PET-MAD-S 1.6+D3(BJ) (machine-learned potential) predicts that rhombohedral Al<sub>2</sub>NP (space group R3m) (ε<sub>biax</sub> = +1.6% in the (10-10) plane, all other strains zero) has an energy relative to the unstrained structure of 7.671 meV per atom and a mean in-plane stress (negative in compression) of 4.946 GPa.

BEEF-vdW gives trigonal Sc<sub>2</sub>H<sub>2</sub>FBr<sub>3</sub> (space group P3m1) (strained +6.75% in shear between [11-20] and [0001]) an energy relative to the unstrained structure of 0.779 meV per atom and a shearing stress of 0.176 GPa.

r²SCAN+SOC predicts that hexagonal ZrScZn<sub>4</sub> (space group P6<sub>3</sub>mc) has a volume of 16.5 Å^3/atom.

PBEsol gives monoclinic GdY<sub>3</sub>Al<sub>4</sub>O<sub>12</sub> (space group Pm) a volume of 10.2 Å^3/atom.